interstitial H near the interface of Hf₀.₅Zr₀.₅O₂/SiO₂ on Si(001), at 2.3 Å from interface 2 into a-Hf₀.₅Zr₀.₅O₂ (first SiO₂/a-Hf₀.₅Zr₀.₅O₂ interface), q = +1: bonded to 1 O, q = -1: bonded to 2 Hf
functional: HSE06 hybrid DFT
remark: one site in one model; includes a wider rearrangement of the stack; not converged with the cell's size; this method missed its lab check; includes rebonding
mass-weighted displacement ΔQ between the charge states (+1/-1): 21.6 amu^½ Å

diamond cubic Si [Fd-3m], substitutional selenium dopant, q = +1, spin S = 1/2
functional: PBEsol (partly with r²SCAN force constants) + T-matrix
remark: not checked against measurements; leaves out scattering by the defect's spin or reorientation; from a small supercell, whose images affect the defect strongly
lowest resonant phonon-scattering frequency (sharp or broad, from the scattering phase shifts): 2.8 THz

wet-etch step in which HF₂⁻ breaks the Ge-Ge bond of Ge(OH)-Ge at a corner of a ten-atom germanium cluster terminated by H (cluster model of the (111) Ge face), in aqueous solution, 3 extra explicit H2O, [etchant] = 1 M, associative alternative to the lowest pathway found
functional: ωB97M-V/C-PCM//B3LYP-D4
remark: this method missed its lab check; rough, as a constrained structure stands in for a saddle; ωB97M-V's barriers for Ge and SiGe are far above those from measured etch rates
Gibbs energy barrier at 25 °C (largest rise from the reactants or any minimum reached first): 142.3 kJ/mol

the gas-phase oxidative addition RhCl3 + SiHCl3 → RhH(SiCl3)Cl3
functional: PW6B95-D3(BJ)//ωB97X-D3(BJ)
remark: the same calculation in ωB97M-V missed its lab check on transition metals' reaction enthalpies; a ground state's spin is unsure; a species has a lower, rearranged form; the bond is only partly broken in the product
reaction enthalpy at 298 K: -56.6 kJ/mol

As-vacancy defect near the interface of pseudomorphically strained Al₀.₂₅Ga₀.₇₅As on GaAs(001), 3.5 Å into the GaAs from interface 1, site bonded to 4 Ga
functional: TASK
remark: one site in one model; shallow levels aren't counted; the defect moves or rebonds away from this site
stable charge with the Fermi level at the VBM of GaAs: 1 e
stable charge with the Fermi level at the CBM of GaAs: -3 e

WO₃ [P2₁/c], substitutional manganese impurity at the tungsten site
functional: r²SCAN with HSE06 band edges
remark: the carriers may be the host's own; a further charge may be stable; this method missed its lab check
lowest stable charge: -4 e

(101)-oriented alpha-cristobalite SiO₂ with 4.9 Q3 Si-OH surface sites per nm², band of the rock of CH3 bonded to C (the highest in wavenumber of 3 such; one mode per cell) at the reacting site after the step O-SiMe3* + AlMe2(OiPr) → O-AlMe(OiPr)* + SiMe4 (earlier: SiMe3(NMe2) binds at O-H and loses NMe2 as HNMe2), 1.6 nm² surface cell
functional: r²SCAN+rVV10
remark: such values missed their lab check in r2SCAN+rVV10; the product may have lower forms
harmonic wavenumber: 1194 cm-1
harmonic wavenumber with D in place of H: 1023 cm-1

Sc at the bcc Mo Σ13 (510)[001] symmetric tilt boundary, preferred segregation site, areal solute density 1/0.76 nm⁻²
functional: r2SCAN meta-GGA
shortest Sc-Mo distance from the solute: 3.00 Å
Bader charge of the Sc solute: 1.50 e
Voronoi volume of the Sc solute: 20.1 Å³